First-principles data

PBEsol run on ZrAl in Cmcm, randomly distributed Al_Zr substitutional defects, 12% of Zr sites, equivalent to 6.2 per 100 total lattice sites finished: typical spacing from one zirconium atom to the closest other zirconium atom = 3.18 angstrom, typical interatomic distance from zirconium to the closest aluminum atom = 2.85 angstrom, typical spacing from one aluminum atom to the closest other aluminum atom = 2.63 angstrom